First-principles data

DFT (r2SCAN) predicts that SrGe2F6 (space group C2/c) has a principal component of the electric field gradient at the strontium site of -4.65 ×10²¹ V/m², a Sr-site field-gradient asymmetry parameter of 0.38, a Sr quadrupolar coupling constant CQ (absolute value) of 34.3 MHz, a highest NQR transition frequency for Sr of 5.65 MHz, a principal component of the electric field gradient at the germanium site of -18.6 ×10²¹ V/m² and a Ge-site field-gradient asymmetry parameter of 0.30.

r²SCAN+rVV10 predicts that Bi2GaCa (space group P4/nmm) has a principal component of the electric field gradient at the calcium site of -0.50 ×10²¹ V/m², a Ca-site field-gradient asymmetry parameter of 0.00, a Ca quadrupolar coupling constant CQ (absolute value) of 0.490 MHz, a highest NQR transition frequency for Ca of 0.105 MHz, a principal component of the electric field gradient at the gallium site of -3.39 ×10²¹ V/m² and a Ga-site field-gradient asymmetry parameter of 0.00.

DFT (r2SCAN) predicts that Nd4Si3S12 (space group R3c) has a principal component of the electric field gradient at the silicon site of 1.97 ×10²¹ V/m² and a Si-site field-gradient asymmetry parameter of 0.79.

DFT (r2SCAN) gives α-Ga4GeO8 a principal component of the electric field gradient at the germanium site of -9.04 ×10²¹ V/m², a Ge-site field-gradient asymmetry parameter of 0.45, a Ge quadrupolar coupling constant CQ (absolute value) of 42.8 MHz and a highest NQR transition frequency for Ge of 7.02 MHz.

r²SCAN+rVV10 gives SnMnTl2Te4 (space group I-42m) a principal component of the electric field gradient at the thallium site of 2.67 ×10²¹ V/m², a Tl-site field-gradient asymmetry parameter of 0.68, a principal component of the electric field gradient at the manganese site of -0.68 ×10²¹ V/m², a Mn-site field-gradient asymmetry parameter of 0.00, a Mn quadrupolar coupling constant CQ (absolute value) of 5.39 MHz and a highest NQR transition frequency for Mn of 1.62 MHz.

r²SCAN+rVV10 predicts that Tl4BiCl7 (space group C2/m) has a principal component of the electric field gradient at the bismuth site of 24.4 ×10²¹ V/m², a Bi-site field-gradient asymmetry parameter of 0.56, a Bi quadrupolar coupling constant CQ (absolute value) of 249 MHz and a highest NQR transition frequency for Bi of 40.4 MHz.

DFT (r2SCAN) predicts that Co2NbB2 (space group I4/mmm) has a principal component of the electric field gradient at the niobium site of -7.57 ×10²¹ V/m², a Nb-site field-gradient asymmetry parameter of 0.00, a Nb quadrupolar coupling constant CQ (absolute value) of 58.6 MHz, a highest NQR transition frequency for Nb of 9.76 MHz, a principal component of the electric field gradient at the cobalt site of 2.55 ×10²¹ V/m² and a Co-site field-gradient asymmetry parameter of 0.00.

DFT (r2SCAN) gives La2Ni3Ga2 (space group Cmcm) a principal component of the electric field gradient at the gallium site of 3.69 ×10²¹ V/m², a Ga-site field-gradient asymmetry parameter of 0.95, a Ga quadrupolar coupling constant CQ (absolute value) of 15.3 MHz and a highest NQR transition frequency for Ga of 8.70 MHz.

r²SCAN+rVV10 gives Bi2SnIn (space group P4/mmm) a principal component of the electric field gradient at the bismuth site of 9.96 ×10²¹ V/m², a Bi-site field-gradient asymmetry parameter of 0.04, a Bi quadrupolar coupling constant CQ (absolute value) of 102 MHz and a highest NQR transition frequency for Bi of 16.9 MHz.

DFT (r2SCAN) gives SnTiZr (space group I4/mmm) a principal component of the electric field gradient at the zirconium site of -4.86 ×10²¹ V/m², a Zr-site field-gradient asymmetry parameter of 0.00, a Zr quadrupolar coupling constant CQ (absolute value) of 20.7 MHz, a highest NQR transition frequency for Zr of 6.21 MHz, a principal component of the electric field gradient at the titanium site of 0.96 ×10²¹ V/m² and a Ti-site field-gradient asymmetry parameter of 0.36.

r²SCAN+rVV10 gives Sn5S2I6 (space group C2/m) a principal component of the electric field gradient at the sulfur site of 1.91 ×10²¹ V/m², a S-site field-gradient asymmetry parameter of 0.34, a S quadrupolar coupling constant CQ (absolute value) of 3.21 MHz and a highest NQR transition frequency for S of 1.63 MHz.

DFT (r2SCAN) gives SnZn2Ba2Si (space group P-6m2) a principal component of the electric field gradient at the silicon site of -2.39 ×10²¹ V/m² and a Si-site field-gradient asymmetry parameter of 0.00.